Simulation summary

Task: estimate the PBE result for RaPdCd (No. 189).
Answer: E_form -0.4 eV/atom

Task: estimate the r2SCAN result for Li2CuTaO4 (No. 12).
Answer: E_form -2.3 eV/atom

Q: What does optB86b-vdW give for BN (No. 160)?
A: The E_form is -1.3 eV/atom.
As measured, BN (phase not stated) has a formation enthalpy of -254.1 kJ/mol (298 K).

Task: estimate the r2SCAN result for Mg4Ir7As6 (Im-3m).
Answer: E_form -0.5 eV/atom

Task: estimate the r2SCAN result for ScRhH4 (No. 63).
Answer: E_form -0.5 eV/atom

Q: What does r2SCAN give for Ta4NiH5 (No. 44)?
A: The E_form is -0.1 eV/atom.

Q: What does r2SCAN+rVV10 give for LaNi2Al3 (No. 191)?
A: The E_form is -0.6 eV/atom.

Task: estimate the r2SCAN+rVV10 result for ordered Ba0.5Ca0.5TeS3 (No. 146).
Answer: E_form -1.0 eV/atom